{"formula": "monoclinic SnIr2Te2S", "sg": "P21/c, #14", "case": "(001)-oriented surface", "xc": "r²SCAN", "remark": "on (001), C next to Ir, H to Ir and Sn", "energy of CH4's fragments side by side in r2SCAN [eV]": 0.02}
{"formula": "rhombohedral TlNi2GeO3(AsO4)", "sg": "R-3, #148", "xc": "r2SCAN+U", "shear modulus [GPa]": 24, "Young's modulus [GPa]": 65}
{"formula": "Cu21Mn3Si3O12(PO4)5", "sg": "P1", "xc": "r²SCAN", "calculated band gap [eV]": 0.60}
{"formula": "tetragonal LiZn2InS4", "sg": "I-4, #82", "xc": "r2SCAN+rVV10", "bulk modulus [GPa]": 61}